DFT results

When a tungsten substitutional on germanium in rutile germanium dioxide (charge state +1, 1 unpaired electron) is calculated with DFT-r2SCAN, the shortest W–O distance around W (×2) is 1.93 Å, the stretching force constant between tungsten and each of its 2 nearest oxygen atoms is 10.1 eV/Å², the distance from W to each of its 3rd to 6th closest O neighbors is 1.95 Å and the radial force constant per pair for the 3rd to 6th shortest W–O distances is 12.4 eV/Å².